{"formula": "C15 ZrZn₂", "xc": "optB88-vdW//rev-vdW-DF2", "remark": "not checked against measurements", "free energy of formation at 200 °C from harmonic phonons [eV per atom]": -0.267, "free energy of formation at 300 °C from harmonic phonons [eV per atom]": -0.261, "free energy of formation at 400 °C from harmonic phonons [eV per atom]": -0.255}
{"formula": "rhodium aluminide (RhAl)", "sg": "Pm3̄m, No. 221", "case": "0.2 at.% excess Al", "xc": "RPBE + transition-state theory with r²SCAN vibrations", "remark": "the same calculation in r2SCAN missed its lab check on diffusion in compounds; a lower path may exist", "diffusion activation energy Q of Al for net transport, not tracer diffusion, at 300 °C [eV]": 3.46, "log₁₀(D / cm² s⁻¹) for net Al transport at 100 °C (non-tracer)": -48.1, "log₁₀(D / cm² s⁻¹) for net Al transport at 300 °C (non-tracer)": -31.8, "log₁₀(D / cm² s⁻¹) for net Al transport at 400 °C (non-tracer)": -27.3}
{"formula": "the reaction CoCp(CO)2(g) + 5/2 H2(g) → Co(s) + CH3CHCH2(g) + C2H4(g) + 2 CO(g)", "xc": "RPBE//rev-vdW-DF2", "remark": "this method missed its lab check, putting depositions too far uphill", "electronic reaction energy ΔEr [eV]": 0.45, "free energy change of the reaction at 200 °C, 1 bar of each gas [eV]": -0.05, "free energy change of the reaction at 300 °C, 1 bar of each gas [eV]": -0.21, "free energy change of the reaction at 400 °C, 1 bar of each gas [eV]": -0.36}
{"formula": "hydroxylated m-ZrO₂(1̄11) with 4.5 × 10¹⁴ bridging OH/cm²", "case": "reaction O-H* + HfCl4 → O-HfCl3* + HCl at a full inhibitor layer of trimethoxy(propyl)silane (bound by Si(nPr)(OMe)3 + H* → SiC5H13O2* + CH4O; 2.3 per nm²), 1.33 nm² cell", "xc": "optB88-vdW//r²SCAN+rVV10", "remark": "not checked against measurements; other bonds change too", "ETS relative to the separated reactants [eV]": 0.70, "transition-state energy relative to the adsorbed state [eV]": 1.15, "inhibitor-induced shift in transition-state energy (inhibited minus uninhibited surface, each at its best site) [eV]": 2.81, "final-state energy with products adsorbed, relative to reactants at infinite separation [eV]": 0.71, "reaction energy from the separated reactants to the separated products [eV]": -0.01}
{"formula": "Si₄₄N₆₂H₂₆ model of a-SiN:H with 20% hydrogen content", "case": "reaction Si-H + NH3 → Si-NH2 + H2 of one molecule with one Si-H bond, at one 1.48 Å bond picked as typical, with the attacked Si bonded to H at 1.48, N at 1.73, N at 1.74 and N at 1.81 Å, and the leaving H to 1 Si", "xc": "r²SCAN on r²SCAN+rVV10 geometries", "remark": "barely checked against measurements; the glass is a bond-switching model; probably about 0.2 eV too low, to judge by coupled cluster on molecules", "Ea (from the molecule's lowest state next to the bond) [eV]": 2.04}
{"formula": "reaction CuI* + Al* → AlI* + Cu* on Al-terminated θ-CuAl2(001)", "xc": "harmonic transition-state theory on optB88-vdW//rev-vdW-DF2", "remark": "the same calculation in rev-vdW-DF2 missed its lab check on barriers; the surface itself rearranges; the saddle is only one stage's, and another may be higher; DFT didn't follow the whole path", "log10(k_rev/s⁻¹) at 300 °C, per site at unit coverages": 13.1}
{"formula": "t-HfO₂ (110) slab in vacuum (P42/nmc, 4 cation layers)", "case": "indexed on a 3.6 × 3.6 × 5.2 Å cell, bare, held to its symmetry", "xc": "r²SCAN on r²SCAN+rVV10 geometries", "remark": "not checked against measurements; keeps its phase only while its symmetry is held", "surface formation energy (mean of both faces) [J/m²]": 2.24, "energy with respect to the bulk monoclinic (P21/c) phase [meV per cation]": 1055.7, "magnitude of the vacuum potential step across the slab [eV]": 0.00}
{"formula": "cuprite red copper oxide", "case": "interstitial Fe atom (Feᵢ)", "xc": "r²SCAN", "remark": "a lower state may be missing", "number of unpaired electrons (q = +2)": 4, "number of unpaired electrons (q = +1)": 3, "local magnetic moment on the Fe atom in charge state +2, within its PAW sphere [Bohr magnetons]": 3.13, "local magnetic moment on the Fe atom in charge state +1, within its PAW sphere [Bohr magnetons]": 2.97}